DFT results

| crystal | system | functional | remark | core-level O 1s binding energy (from the vacuum level of the adsorbate-free surface, calibrated to one measured line) [eV] | core-level O 1s binding-energy shift (relative to the substrate's own line) [eV] |
|---|---|---|---|---|---|
| hydroxylated (0001) surface of wurtzite ZnO with 5.6 bridging OH groups per nm² | surface O atom (bonded to Zn, and to Si of the adsorbate; accepting an H bond from O; 0.7 Å above the adsorbate-free surface's top heavy atom) beside reacted SiHMe3 (split into C3H9Si (on O) and H (on Zn)), θ = 0.92 nm⁻² | HSE06 ΔSCF on r2SCAN+rVV10 geometries | its lab check passed, but had no case like this; the slab has an unscreened polarization field; the slab's own field lowers the top's lines by roughly 0.2 eV against the substrate's; other products may be lower | 533.12 | 0.01 |
| amorphous SiO2 with a surface OH density of 4.1 nm⁻² | surface O atom (bonded to Si, and to Si of the adsorbate; 0.4 Å below the adsorbate-free surface's top heavy atom) beside the adsorbed product of the step O-SiHMe(OEt)* + H2O → O-SiHMe(OH)* + EtOH (earlier: SiHMe(OEt)2 binds at O-H and loses OEt as EtOH), θ = 0.69 nm⁻² | PBEsol ΔSCF on r2SCAN+rVV10 geometries | its lab check passed, but had no case like this; one small patch, and a learned potential made the glass; the surface is metastable, as it has a lower form; the product may have lower forms | 537.94 | -0.22 |